Simulation summary

Within r²SCAN+rVV10, the reaction Si-C + HCl → Si-Cl + H-C of one molecule with one Si-C bond in Si40O40N18C10H14 model of amorphous SiOCN with 11 at.% hydrogen (at one 1.98 Å bond picked for a low product, with the attacked Si bonded to 2 O, 1 N and 1 C, and the leaving C to 2 H and 2 Si at angles of 97°, 109° and 140° to the bond, at the transition state) (remark: the glass is a bond-switching model; other bonds change too) is found to have an imag. freq. (rest of host fixed) of 611 cm⁻¹, a distance between the attacked Si and the leaving C of 2.27 Å, a distance from the molecule-derived Cl to the attacked Si site of 2.89 Å, a Cl–H distance (Cl from the molecule, H the transferred atom) of 1.50 Å and a distance between the leaving-group carbon and the transferring hydrogen of 1.54 Å.

the gas-phase dissociative electron attachment e⁻ + CoH(cod) → Co(cod)⁻ + H (cod: 1,5-cyclooctadiene) was studied in ωB97M-V//ωB97X-D3(BJ) (remark: not checked against measurements; a ground state's spin is unsure; spin-contaminated), where its 0 K thermochemical threshold energy equals 2.82 eV.

Within RPBE//rev-vdW-DF2, CH3CH(CH3)OH(ads) → CH3CH(CH2)OH(ads) + H(ads) on acetylacetonate-covered Ir(111) (3.1 ligands/nm²) (1.61 nm² cell, acac: acetylacetonate) (remark: the layer has a lower arrangement that the search missed; the layer rearranges into a higher form than its reference, and a lower one may exist; the search may have missed a lower arrangement of the layer; it binds differently on the clean surface; the clean surface's cell may differ in width) is found to have a transition-state destabilisation relative to the clean surface, both energies referenced to the gas (positive = less stable) of 1.89 eV.

An O atom (bonded to 2 In and 2 Zn at 2.04 to 2.22 Å) in amorphous In-Ga-Zn oxide (In:Ga:Zn = 1:1:4) (defect-free, quenched sample 5) was studied in HSE06 on r²SCAN geometries (remark: such values missed their lab check; a learned potential made the glass), where its C_Q(¹⁷O) equals -2.94 MHz.

one fluorine atom introduced into the amorphous Ta50C25N25 structure (in one cell, at the highest saddle of the easiest endless path, with nearby atoms Ta 2.03, Ta 2.11, Ta 2.18 Å away) was studied in r2SCAN (remark: a learned potential made the glass; no mode is imaginary here, as the unstable one also moves the host), where its ν_min of the three F modes (host fixed) equals 227 cm⁻¹, its partial-Hessian vibrational frequency (only the F atom displaced, middle of three modes) equals 349 cm⁻¹ and its wavenumber of the highest of three localised fluorine modes in a rigid host equals 596 cm⁻¹.

*CH3CH2I → *CH2CH2I + *H on C2H5*-precovered Ru(0001), 4.9 C2H5* nm⁻² (1.02 nm² cell) was studied in harmonic transition-state theory on r²SCAN+rVV10//rev-vdW-DF2 (remark: the same calculation in rev-vdW-DF2 missed its lab check on clean surfaces' barriers; the layer has a lower arrangement that the search missed; the barrier may be too high, as the path starts above the reactants' lowest state; the search may have missed a lower arrangement of the layer; any barrier to entering the layer is left out), where its log10 of the reactive uptake coefficient at 300 °C, excluding site blocking by the layer equals -4.4.

Within HSE06 (relaxed in HSE06), amorphous indium gallium oxide (1:2 In:Ga) with one O replaced by F (at an O site originally bonded to Ga at 1.83 Å, In at 2.06 Å, In at 2.15 Å, Fermi level at the conduction band minimum, against ½F2 and ½O2) (remark: a learned potential made the glass; not checked against measurements; one site in one model; it settled at another place or with other bonds; includes a lasting rearrangement of the glass) is found to have a defect formation energy E^f[X^q] for q = +1 of -0.43 eV.

Within r²SCAN on r²SCAN+rVV10 geometries, a Si atom (in SiH3; bonded to 3 H, and to Si of the surface) of reacted SiH2 (turned into SiH3 (with H from the slab, on Si)) on Si(111) surface with each outermost Si atom capped by one H atom (coverage 0.87 per nm²) (remark: other products may be lower) is found to have a ground-state QTAIM charge of Si of 1.94 e, a Si Bader charge (core-hole state, incl. hole charge) of 0.86 e and a core-hole-induced increase in the adsorbate's Bader electron count (overestimates CT) of 0.85.